Nb1 O5 Ta1 in Pmc21, no. 26, neutral vacancy on the Ta sublattice, simulation box of 28 atoms / MS2 / total magnetic moment per cell 5 μ_B / max. atomic spin moment m_s 1.259 μ_B
GeSi3 in Pmn21, neutral Ge vacancy, under +1.5% of biaxial strain in the (001) plane, 32-atom cell / vdW-DF-C09 (remark: doubtful) / total magnetic moment per cell 0.422 μ_B / max. atomic spin moment m_s 0.094 μ_B
hexagonal GaN, neutral vacancy on the Ga sublattice, simulation box of 36 atoms / DFT-PBE / total magnetic moment per cell 2.956 μ_B / max. atomic spin moment m_s 0.244 μ_B
Cl9 Cr2 Rb3 in P63/mmc, no. 194, substitutional Br impurity at the Cl site (4-fold site), sublattice concentration 1/18 / DFT (LDA) / total magnetic moment per cell 12 μ_B / max. atomic spin moment m_s 3.018 μ_B
laitakarite (Bi4Se3) in R-3m, neutral Bi vacancy (next to 6 Se), 28-atom cell / PBE+D3(BJ) (remark: doubtful: the moment doesn't fit the electron count, so bands are partly filled on this k-mesh) / total magnetic moment per cell 0.632 μ_B / max. atomic spin moment m_s 0.038 μ_B
Bi2TeI in R-3m, Br substituting for Te, 25% Br / PBE+D4 (remark: doubtful) / total magnetic moment per cell 0.295 μ_B / max. atomic spin moment m_s 0.109 μ_B
ordered MgSn0.5Ge0.5O3 in R3, no. 146, neutral vacancy on the Ge sublattice, simulation box of 40 atoms / DFT-PBE / total magnetic moment per cell 4 μ_B / max. atomic spin moment m_s 0.544 μ_B
rock-salt SrO in Fm-3m, no. 225, substitutional Ag impurity at the Sr site, 25% Ag-doped / DFT-HSE06 (remark: doubtful) / total magnetic moment per cell 1 μ_B
ordered WS0.5Se1.5 in P-3m1, no. 164, substitutional P impurity at the S site, 16.7% P-doped / optB88-vdW (remark: doubtful) / total magnetic moment per cell 0.122 μ_B / max. atomic spin moment m_s 0.019 μ_B
zinc-blende GaP in F-43m, no. 216, neutral vacancy on the P sublattice, simulation box of 32 atoms / TASK (remark: doubtful) / total magnetic moment per cell 1 μ_B / max. atomic spin moment m_s 0.079 μ_B
CuPt-type In0.5Ga0.5P, neutral vacancy on the In sublattice, in-plane biaxial strain of +1.5%, (0001) orientation (pseudocubic {111}), 28-atom simulation cell / DFT-PBEsol (remark: doubtful: the moment doesn't fit the electron count, so bands are partly filled on this k-mesh) / total magnetic moment per cell 0.790 μ_B / max. atomic spin moment m_s 0.293 μ_B
rock-salt MgO, substitutional Cu impurity at the Mg site, sublattice concentration 1/16 / DFT-r2SCAN / total magnetic moment per cell 0.999 μ_B / max. atomic spin moment m_s 0.644 μ_B
MnAl2O4 spinel, neutral vacancy on the Mn sublattice, simulation box of 56 atoms / DFT-r2SCAN (remark: doubtful: the moment doesn't fit the electron count, so bands are partly filled on this k-mesh) / total magnetic moment per cell 5.129 μ_B / max. atomic spin moment m_s 3.824 μ_B
ordered BaHf0.5Zr0.5O3 in P4/mmm, no. 123, substitutional Sc impurity at the Hf site, sublattice concentration 1/4 / DFT-PBEsol (remark: doubtful: the moment doesn't fit the electron count, so bands are partly filled on this k-mesh) / total magnetic moment per cell 0.618 μ_B / max. atomic spin moment m_s 0.049 μ_B
C2 Si1 Ti1 in P3m1, no. 156, substitutional Nb impurity at the Ti site (site 3 of 4), sublattice concentration 1/12 / DFT-PBE (remark: doubtful) / total magnetic moment per cell 0.001 μ_B / max. atomic spin moment m_s 0.000 μ_B
S2 Se1 Zn3 in R3, no. 146, substitutional Bi impurity at the Zn site (site 2 of 4), sublattice concentration 1/12 / RPBE / total magnetic moment per cell 0.994 μ_B / max. atomic spin moment m_s 0.232 μ_B
ordered Ge0.5Si0.5O2 in C2, no. 5, substitutional Al impurity at the Si site, sublattice concentration 1/6 / DFT-PBEsol / total magnetic moment per cell 1 μ_B / max. atomic spin moment m_s 0.180 μ_B
In5PAs4 in Cm, neutral In vacancy (site 4 of 5), 30-atom cell / HSEsol (remark: doubtful) / total magnetic moment per cell 0.000 μ_B / max. atomic spin moment m_s 0.002 μ_B
layered LiCoO2, substitutional Pb impurity at the Li site, 12.5% Pb doping, +2% biaxial strain in the (0001) plane / r2SCAN+rVV10 (remark: doubtful: the moment doesn't fit the electron count, so bands are partly filled on this k-mesh) / total magnetic moment per cell 22.65 μ_B / max. atomic spin moment m_s 2.851 μ_B
Ca2 Co2 O5 in Pbam, no. 55, substitutional Zn impurity at the Co site, sublattice concentration 1/8 / DFT-HSE06 / total magnetic moment per cell 15 μ_B / max. atomic spin moment m_s 2.768 μ_B
ordered W0.25Mo0.75STe in Pm, no. 6, substitutional In impurity at the Mo site (site 3 of 3), sublattice concentration 1/6 / vdW-DF-C09 (remark: doubtful) / total magnetic moment per cell 0.001 μ_B / max. atomic spin moment m_s 0.001 μ_B
Fe1 La1 O6 Sr2 in R-3, no. 148, substitutional Ba impurity at the Sr site, sublattice concentration 1/6 / WC / total magnetic moment per cell 9 μ_B / max. atomic spin moment m_s 2.443 μ_B
O6 Sn1 Sr2 Ti1 in I4/m, no. 87, substitutional Nb impurity at the Ti site, sublattice concentration 1/4 / DFT-PBE (remark: doubtful) / total magnetic moment per cell 0.288 μ_B / max. atomic spin moment m_s 0.074 μ_B
ordered CuIn0.5Ga0.5O2 in Pmma, no. 51, neutral vacancy on the In sublattice, simulation box of 32 atoms / DFT (LDA) / total magnetic moment per cell 3 μ_B / max. atomic spin moment m_s 0.325 μ_B